Computed values

zinc-blende GaP [F-43m], N on P's site next to a vacancy of P, charge -1, C1 symmetry by PBEsol at r²SCAN's lattice => mean N–Ga distance over 4 neighbors of the defect N atom in a 64-site cell with one k-point 2.045 Å